First-principles data

formula; space group; case; functional; median heat-carrier speed in the most thermally conductive direction [km s⁻¹]; median lifetime of heat-carrying phonons along the direction of highest thermal conductivity [ps]
orthorhombic GaAlS3; Cmc21; temp. 300 K; r2SCAN+rVV10; 3.0; 16